{"compound": "a Si dangling bond (backed by two C and one N) near the interface of nitrided SiO2 on 4H-SiC(11-20)", "system": "0.6 Å into the 4H-SiC from interface 1, total charge 0, reaction: Si• + H2O → Si-OH + H", "method": "LC-ωPBE", "remark": "one path at one site in one model; the bonds that change differ from those named; the reactants have a lower arrangement; not checked against measurements", "energy of the initial state with respect to the neutral dangling bond plus free H2O [eV]": 0.17}
{"compound": "Ga3≡As• dangling bond near the HfO2/GaAs(110) interface", "system": "1.2 Å into the GaAs from interface 2, the lower (110) face of GaAs against HfO2, total charge 0, reaction: As• + H2O → As-OH + H", "method": "HISS", "remark": "one path at one site in one model; the released atom ends up bonded, not free; an end point may not be fully relaxed; the path dips below its start; not checked against measurements", "energy of the initial state with respect to the neutral dangling bond plus free H2O [eV]": -0.47}